{"compound": "gas-phase reaction HCl + Si(CH3)(OSiH3)3 → CH4 + SiCl(OSiH3)3", "system": "second reactant: a molecular model of a methyl; surface modeled: a low-k organosilicate", "method": "ωB97X-D3(BJ)", "H-C distance (new bond in the first product) [Å]": 1.10, "H-C Mayer bond order (new bond in the first product)": 1.00, "Si-Cl distance (new bond in the second product) [Å]": 2.06, "Si-Cl Mayer bond order (new bond in the second product)": 1.12, "Hirshfeld charge on the Si at the reaction site in the second product [e]": 0.57}
{"compound": "transition state of the gas-phase protolysis Pt(CH3)2(cod) + HCOOH → Pt(HCOO)(CH3)(cod) + CH4", "system": "singlet path; cod: 1,5-cyclooctadiene", "method": "ωB97X-D3(BJ)", "H-C distance (forming bond) [Å]": 1.30, "H-C Mayer bond order (forming bond)": 0.57}
{"compound": "transition state of the gas-phase protolysis Ru(EtCp)2 + HCl → Ru(EtCp)Cl + EtCpH", "system": "singlet path; EtCpH: 1-ethylcyclopentadiene", "method": "ωB97X-D3(BJ)", "H-C distance (forming bond) [Å]": 1.15, "H-C Mayer bond order (forming bond)": 0.77}
{"compound": "transition state of the gas-phase protolysis Ni(CH2CHCH2)Cp + CH3OH → Ni(CH2CHCH2)(CH3O) + CpH", "system": "S = 0 pathway", "method": "ωB97X-D3(BJ)", "H-C distance (forming bond) [Å]": 1.26, "H-C Mayer bond order (forming bond)": 0.61}
{"compound": "the gas-phase reaction Ru(EtCp)(dmpd) + Si(NH2)4 → Ru(NHSi(NH2)3)(EtCp) + Hdmpd", "system": "second reactant: a molecular model of an amino group; surface modeled: silicon nitride; Hdmpd: 2,4-dimethyl-1,3-pentadiene, dmpd: 2,4-dimethylpentadienyl", "method": "ωB97X-D3(BJ)", "H-C distance (new bond in the second product) [Å]": 1.10, "H-C Mayer bond order (new bond in the second product)": 0.96}
{"compound": "gas-phase reaction RuCp2 + Si(OH)4 → Ru(OSi(OH)3)Cp + CpH", "system": "second reactant: a molecular model of a silanol, in a model with no Si-H; surface modeled: silica", "method": "ωB97X-D3(BJ)", "H-C distance (new bond in the second product) [Å]": 1.11, "H-C Mayer bond order (new bond in the second product)": 0.92}